{"compound": "Mg3ZnCd2Te6", "space_group": "Cm", "method": "WC", "volume per atom [A^3/atom]": 33.2}
{"compound": "Pb3Sn", "space_group": "P63/mmc", "system": "(0001)-oriented surface, 5.6 Å film", "method": "PBE", "remark": "doubtful: it includes the strain energy of another functional's geometry", "surface energy γ [J m-2]": 0.19}
{"compound": "SnSi2", "space_group": "I-4m2", "system": "(100)-oriented surface, 4.1 Å film, hydrogen-capped", "method": "PBE0@PBE", "E_vac − E_VBM [eV]": 5.54}
{"compound": "NiSiAs", "space_group": "F-43m", "system": "(110)-oriented surface, 5.9 Å film", "method": "LDA", "near-Fermi-level density of states (DOS, window half-width ≈ 0.2 eV) [states/eV per atom]": 0.407}